Calculated properties

[r²SCAN on r²SCAN+rVV10 geometries] free-standing ZrO₂ slab (parent phase: monoclinic P21/c, orientation: (-111), cation layers: 6), bare, defects per 44 Å²: 2 La on Zr and 1 V_O, dopant position: cation layer 2 (surface = 1) (remark: not checked against measurements): dopant solution energy (source: hexagonal La₂O₃, sink: monoclinic ZrO₂) = 0.681 eV per La, vacuum-level offset of the doped film minus that of the undoped film (dopant-side face relative to the opposite face) = -0.73 eV
[r²SCAN ΔSCF on r²SCAN+rVV10 geometries] adsorbate-free Cu(111), I atom (bonded to Hf, and to 3 Cu of the surface; one of 2 alike) of intact adsorbed HfI4, adsorbed at an areal density of 1.14/nm² (remark: its lab check passed, but had no case like this): Fermi-referenced I 3d5/2 XPS binding energy calibrated to a single measured peak = 619.85 eV
[HSE06 ΔSCF on r²SCAN+rVV10 geometries] bare alpha-Al₂O₃ (0001), surface Al atom (bonded to 3 O, and to O of the adsorbate; 0.5 Å above the adsorbate-free surface's top heavy atom) beside intact adsorbed CF3COOH, adsorbed at an areal density of 0.73/nm² (remark: its lab check passed, but had no case like this; its calibration, in a metal, may not carry over; at best metastable, as a reacted form is lower; a bond of the surface opens): aluminum 2p3/2 ionisation energy referred to the adsorbate-free surface's vacuum level after calibration against a single measured line = 78.62 eV
[hybrid DFT (HSE06)] wurtzite zinc oxide, V_O-V_O associate, charge +1, spin 1/2, about C1 symmetry, nucleus: Zn with 3 O at 1.95 to 1.97 Å, 5.58 Å from the atom with the most spin (remark: this charge is never the stable one; the isotropic part lacks core polarization): a_iso(⁶⁷Zn) = 34.5 MHz, ⁶⁷Zn dipolar hyperfine coupling T (A∥ = a_iso + 2T) = 1.53 MHz
[transition-state theory on optB88-vdW//r²SCAN+rVV10] amorphous HfO₂ surface bearing 6.7 OH groups per nm², phenylphosphonic acid adsorbed, 1.19 nm² periodic slab model (remark: not checked against measurements; one patch of a glass that a learned potential made): Ea(molecular desorption, 250 °C) in the Arrhenius rate law = 2.04 eV, 150 °C rate constant for desorption as the intact molecule, as log10(k/s⁻¹) = -4.2, 250 °C rate constant for desorption as the intact molecule, as log10(k/s⁻¹) = 0.5, 350 °C rate constant for desorption as the intact molecule, as log10(k/s⁻¹) = 3.6, 450 °C rate constant for desorption as the intact molecule, as log10(k/s⁻¹) = 5.9
[PBE0-D3(BJ)//ωB97X-D3(BJ)] gaseous IrF(NH2)⁺, triplet, cation of: amidofluoroiridium: ΔE_elec (quintet − triplet) = 0.42 eV
[PBEsol ΔSCF on r²SCAN+rVV10 geometries] α-cristobalite SiO2(101) with 4.9 single silanols per nm², Sc atom (bonded to 11 C, and to O of the surface) of intact adsorbed ScCp3, coverage 0.61 per nm² (remark: its lab check passed, but had no case like this; partly dissociated, with a bond stretched by over 18%; its calibration, in a metal, may not carry over; less sure for a transition metal in a compound): scandium 2p3/2 ionisation energy referred to the adsorbate-free surface's vacuum level after calibration against a single measured line = 404.85 eV
[HSE06 on r²SCAN geometries] a-Ga-Zn-O (cation ratio Ga:Zn = 1:5), Zn atom (bonded to 4 O; 3.46 Å from the defect) at interstitial H (charge -1; as H on metal; nearest metals Zn at 1.6 Å, Zn at 2.7 Å, Zn at 2.8 Å, Zn at 3.0 Å and Zn at 3.2 Å) (remark: such values missed their lab check; a learned potential made the glass; usually not the lowest form at this charge; includes a lasting rearrangement of the glass; the sign means little, as η is near 1): nuclear quadrupole coupling constant C_Q of ⁶⁷Zn = 18.1 MHz
[ωB97X-D3(BJ)] gaseous InCl2(NC4H8)⁺, doublet, cation of: dichloro(pyrrolidino)indium (remark: the ion is at best metastable): In Hirshfeld charge = 0.79 e, net charge on each Cl atom from Hirshfeld population analysis = -0.14 e, Hirshfeld charge on the pyrrolidino ligand = 0.49 e, In Hirshfeld spin population = 0.03, Hirshfeld ρs per Cl atom = 0.00, Hirshfeld spin population on the pyrrolidino ligand = 0.98
[transition-state theory on ωB97M(2)//PBE0-D3(BJ) with Lindemann falloff] the gas-phase reaction AlH2(dmap) → AlH2(CH3N(CH2)CH3) + CH3CHO, dmap: 1-dimethylamino-2-propoxide (remark: the same calculation in ωB97M-V missed its lab check on main-group rates): log10 of the rate constant in s⁻¹ at 300 °C in 100 Pa of N₂ = -9.1
[DFT-PBEsol] CsCl-type NiAl(110) / 4 atomic planes of bcc Ta(110) / CsCl-type NiAl(110) junction, listed from the bottom up, matched at 4:6:4 surface cells, each crystal's close-packed rows turned from the last one's by 16° then 16° (remark: the same calculation in r2SCAN missed its lab check; an idealized interface): ideal work of adhesion between the tantalum layer and the NiAl above it = 3.89 J/m2
[HSE06 ΔSCF] HfO₂/SiO₂/Si(001), Si atom (bonded to 1 H at 1.49 Å and 3 Si at 2.37 to 2.43 Å; 0.5 Å into the Si from the Si/SiO2 interface at the channel's upper face) in a stack (remark: atoms' shifts narrowly missed their lab check; one small model of the interface; the frozen core made Si's shifts 12% too large in test molecules): Si 2p binding energy shift relative to the average inside the Si layer = 0.25 eV